Computed values

r2SCAN predicts that CoRu7 (P-6m2) (at 600 K) (remark: metallic, and in good metals electrons carry most of the heat; the lattice part leaves out scattering by electrons, so may be too high) has a κ_lat (a axis) of 8.4 W/(m·K), a lattice thermal conductivity along [010] of 8.4 W/(m·K) and a phonon thermal conductivity parallel to c of 12 W/(m·K). r2SCAN predicts that the copper mercury indium sulfide CuHg2InS4 (Pmn21) (at 300 K) has a κ_lat of 1.2 W/(m·K), an isotope-pure lattice thermal conductivity (LTC) of 1.2 W/(m·K), a polycrystalline lattice thermal conductivity (100 nm grain size) of 0.88 W/(m·K), a lattice contribution to the thermal diffusivity of 0.75 mm²/s, a C_V of 1.64 MJ/(m³ K) and a mode-heat-capacity-weighted average anharmonic linewidth as a percentage of frequency of 3.7. r2SCAN predicts that mercuric tungstate (HgWO4) (C2/c) (at 600 K) has a κ_lat (a axis) of 2.1 W/(m·K), a lattice thermal conductivity along [010] of 0.91 W/(m·K) and a phonon thermal conductivity parallel to c of 1.9 W/(m·K). r2SCAN+rVV10 gives the mercury cadmium telluride HgCd2Te3 (Cmc21) (at 300 K) a κ_lat of 0.82 W/(m·K), an isotope-pure lattice thermal conductivity (LTC) of 0.82 W/(m·K), a polycrystalline lattice thermal conductivity (100 nm grain size) of 0.59 W/(m·K), a lattice contribution to the thermal diffusivity of 0.70 mm²/s, a C_V of 1.17 MJ/(m³ K) and a mode-heat-capacity-weighted average anharmonic linewidth as a percentage of frequency of 5.5.